formula	space group	case	theory	remark	result
alpha-quartz silicon(IV) oxide	-	B_{i}, charge +3, atom: O with 1 B at 1.51 Å and 2 Si at 1.74 to 1.77 Å, 1.5 Å from the defect	r²SCAN	-	Bader charge of O (ground state) -1.62 e; change in the Bader charge of O (from the perfect crystal) 0.00 e
amorphous InGaZnO4 with 6.9 OH per nm²	-	surface O atom (bonded to H, In and Zn; donating an H bond to O; 0.5 Å below the surface's top heavy atom)	r2SCAN on r2SCAN+rVV10 geometries	one small patch, and a learned potential made the glass; the surface is metastable, as it has a lower form	Bader charge of O (ground state) -1.28 e; Bader charge of O (with the core hole, counting its charge) -0.80 e
baddeleyite-type hafnium(IV) oxide	-	Ta_{i}, charge -1, atom: O with 3 Hf at 2.10 to 2.18 Å and 1 Ta at 2.20 Å, 2.2 Å from the defect	r²SCAN	-	Bader charge of O (ground state) -1.32 e; change in the Bader charge of O (from the perfect crystal) -0.03 e
pristine (-111) facet of m-ZrO2	-	surface O atom (bonded to 3 Zr, and to Hf of the adsorbate; 0.3 Å below the adsorbate-free surface's top heavy atom) beside intact adsorbed HfCp(NMe2)3, adsorbed at an areal density of 0.75/nm²	r2SCAN on r2SCAN+rVV10 geometries	-	Bader charge of O (ground state) -1.37 e; Bader charge of O (with the core hole, counting its charge) -0.84 e
bixbyite diindium trioxide	Ia-3	W_{In}-O_{i} associate, defect charge +3, In site with CN = 6, host d(In–O) = 2.13–2.23 Å	r²SCAN	-	Bader charge of O (one atom 1.0 Å from the defect's centre) -0.61 e; Bader charge of O (one atom 1.5 Å from the defect's centre) -0.66 e; Bader charge of O (one atom 2.0 Å from the defect's centre) -1.16 e; Bader charge of O (mean over 2 atoms 2.1 Å from the defect's centre) -1.21 e; Bader charge of O (one atom 2.7 Å from the defect's centre) -1.21 e; Bader charge of O (one atom 2.9 Å from the defect's centre) -1.23 e
anatase TiO2	I41/amd	vacancy of Ti next to interstitial H, charge -3, atom: O with 2 Ti at 1.79 to 1.81 Å, 2.3 Å from the defect	r²SCAN	-	Bader charge of O (ground state) -1.06 e; change in the Bader charge of O (from the perfect crystal) 0.10 e
hexagonal tantalum(III) nitride	P-6m2	O_{i} diffusion, highest TS for [001] diffusion, O coordination: 3 N + 6 Ta	r²SCAN	-	Bader charge of O -1.29 e; Bader volume of O 7.4 Å³
gaseous tetrakis(tert-butoxo)tin (Sn(OtBu)4)	-	O atom (bonded to C and Sn; one of 4 alike), free molecule	r2SCAN on r2SCAN+rVV10 geometries	-	Bader charge of O (ground state) -1.17 e; Bader charge of O (with the core hole, counting its charge) -0.70 e
amorphous Al2O3 with 7.2 OH per nm²	-	surface O atom (bonded to H and 2 Al; donating an H bond to O; 2.5 Å below the adsorbate-free surface's top heavy atom) beside intact adsorbed SiH2I2, coverage 0.90 per nm²	r2SCAN on r2SCAN+rVV10 geometries	one small patch, and a learned potential made the glass; the surface is metastable, as it has a lower form; partly dissociated, with a bond stretched by over 18%; a bond of the surface opens	Bader charge of O (ground state) -1.57 e; Bader charge of O (with the core hole, counting its charge) -0.92 e
bare Ir(111) slab	-	O atom (bonded to 3 Ir of the surface) of reacted O3 (split into O2 (on Ir) and O (on Ir)), adsorbed at an areal density of 0.98/nm²	r2SCAN on r2SCAN+rVV10 geometries	other products may be lower	Bader charge of O (ground state) -0.77 e; Bader charge of O (with the core hole, counting its charge) -0.62 e; adsorbate's gain of Bader electrons with the core hole (which overstates the charge transfer) 0.85
orthorhombic Hf0.5Zr0.5O2 film between (001)-oriented tungsten electrodes	-	O atom (bonded to 2 Zr at 2.10 to 2.13 Å and 2 Hf at 2.15 to 2.35 Å; 4.4 Å into the orthorhombic Hf0.5Zr0.5O2 from the electrode's outer plane that the polarization points away from) in a stack	r²SCAN	one small model of the interface	Bader charge of O (ground state) -1.39 e; gain of electrons on the atom with a core hole (in the bands within about 1 eV of the Fermi level) 0.00
hexagonal La2O3	P-3m1	Sn on La's site, charge +1, on the O site with 4 La at 2.37 to 2.45 Å	r²SCAN	-	Bader charge of O (one atom 1.6 Å from the defect's centre) -1.35 e; Bader charge of O (mean over 3 atoms 2.2 Å from the defect's centre) -1.35 e; Bader charge of La (mean over 3 atoms 2.6 Å from the defect's centre) 2.09 e; Bader charge of O (mean over 6 atoms 3.8 Å from the defect's centre) -1.40 e; Bader charge of La (one atom 4.2 Å from the defect's centre) 2.09 e; Bader charge of La (mean over 2 atoms 4.3 Å from the defect's centre) 2.09 e
(111)-oriented CoSi2 with a bare surface ending in the atomic planes Si, Co, Si	-	O atom (bonded to C, and to Si of the surface) of intact adsorbed EtCOOH, adsorbed at an areal density of 0.91/nm²	r2SCAN on r2SCAN+rVV10 geometries	at best metastable, as a reacted form is lower	Bader charge of O (ground state) -1.36 e; Bader charge of O (with the core hole, counting its charge) -0.83 e; adsorbate's gain of Bader electrons with the core hole (which overstates the charge transfer) 0.59
clean (100) surface of TiN	-	O atom (bonded to H and S, and to Ti of the surface) of intact adsorbed MeSO3H, adsorbed at an areal density of 0.86/nm²	r2SCAN on r2SCAN+rVV10 geometries	at best metastable, as a reacted form is lower	Bader charge of O (ground state) -1.29 e; Bader charge of O (with the core hole, counting its charge) -0.87 e; adsorbate's gain of Bader electrons with the core hole (which overstates the charge transfer) 0.91
gaseous dimethoxydimethylsilane (SiMe2(OMe)2)	-	O atom (bonded to C and Si; one of 2 alike), isolated molecule	r2SCAN on r2SCAN+rVV10 geometries	-	Bader charge of O (ground state) -1.39 e; Bader charge of O (with the core hole, counting its charge) -0.78 e
amorphous Si3N4 with 4.3 NH2 and 4.3 NH per nm²	-	O atom (in C2F3O2; bonded to C, and to Si of the surface) of reacted CF3COOH (split into C2F3O2 (on Si) and H (on N)), coverage 0.86 per nm²	r2SCAN on r2SCAN+rVV10 geometries	one small patch, and a learned potential made the glass; the surface is metastable, as it has a lower form; other products may be lower	Bader charge of O (ground state) -1.37 e; Bader charge of O (with the core hole, counting its charge) -0.79 e; adsorbate's gain of Bader electrons with the core hole (which overstates the charge transfer) 0.15
4H-SiC(0001), with one OH on each top Si atom	-	surface O atom (bonded to H, and to O of the adsorbate; accepting an H bond from O, donating an H bond to O; 0.9 Å above the adsorbate-free surface's top heavy atom) beside reacted atomic O (turned into HO2 (with OH from the slab, on Si)), coverage 1.02 per nm²	r2SCAN on r2SCAN+rVV10 geometries	an idealized termination; other products may be lower	Bader charge of O (ground state) -0.68 e
rutile GeO2	P42/mnm	vacancy of O next to a vacancy of O, charge 0, atom: O with 2 Ge at 1.81 to 1.82 Å, 2.8 Å from the defect	r²SCAN	the vacancy's electrons may be shared out unevenly	Bader charge of O (ground state) -1.28 e; change in the Bader charge of O (from the perfect crystal) 0.01 e
HfSiO4	I41/amd	vacancy of Hf, charge -2, atom: O with 1 O at 1.49 Å, 1 Si at 1.71 Å and 1 Hf at 2.35 Å, 2.3 Å from the defect	r²SCAN	-	Bader charge of O (ground state) -0.85 e; change in the Bader charge of O (from the perfect crystal) 0.63 e
clean C54-TiSi2(001)	-	O atom (bonded to H, and to Ti of the surface) of intact adsorbed OH, adsorbed at an areal density of 0.64/nm²	r2SCAN on r2SCAN+rVV10 geometries	the thin slab distorts; the surface is metastable, as it has a lower form	Bader charge of O (ground state) -1.25 e; Bader charge of O (with the core hole, counting its charge) -0.80 e; adsorbate's gain of Bader electrons with the core hole (which overstates the charge transfer) 0.40
clean (110) surface of RuAl	-	O atom (in C2H5O; bonded to C, and to Al and Ru of the surface) of reacted Si(OEt)4 (split into C6H15O3Si (on Al and Ru) and C2H5O (on Al and Ru)), adsorbed at an areal density of 1.00/nm²	r2SCAN on r2SCAN+rVV10 geometries	other products may be lower	Bader charge of O (ground state) -1.30 e; Bader charge of O (with the core hole, counting its charge) -0.81 e; adsorbate's gain of Bader electrons with the core hole (which overstates the charge transfer) 0.50
Si0.5Ge0.5(100) with Si–OH and Ge–H on every dimer, alternating sides along the dimer row	-	O atom (in C2H4O2; bonded to H and C; accepting an H bond from O) of reacted acetic acid (inserted into a surface Ge-Si bond), adsorbed at an areal density of 0.82/nm²	r2SCAN on r2SCAN+rVV10 geometries	one random arrangement of the alloy; other products may be lower	Bader charge of O (ground state) -1.21 e; Bader charge of O (with the core hole, counting its charge) -0.73 e; adsorbate's gain of Bader electrons with the core hole (which overstates the charge transfer) 0.29
β-gallium sesquioxide	-	Zn_{Ga}-H_{i} associate, defect charge 0, Ga site with CN = 4, host d(Ga–O) = 1.84–1.87 Å	r²SCAN	-	Bader charge of O (one atom 1.1 Å from the defect's centre) -1.32 e; Bader charge of O (one atom 2.0 Å from the defect's centre) -1.30 e; Bader charge of O (mean over 2 atoms 2.4 Å from the defect's centre) -1.29 e; Bader charge of Ga (one atom 2.5 Å from the defect's centre) 1.91 e; Bader charge of Ga (one atom 2.8 Å from the defect's centre) 1.99 e; Bader charge of O (one atom 2.8 Å from the defect's centre) -1.28 e
Si(100)-(2×1) with one OH and one H coadsorbed on each dimer in a non-alternating arrangement along the row	-	surface O atom (bonded to H and Si, and to Ta of the adsorbate; donating an H bond to O; 0.1 Å below the adsorbate-free surface's top heavy atom) beside intact adsorbed TaCl5, adsorbed at an areal density of 0.85/nm²	r2SCAN on r2SCAN+rVV10 geometries	-	Bader charge of O (ground state) -1.47 e; Bader charge of O (with the core hole, counting its charge) -1.12 e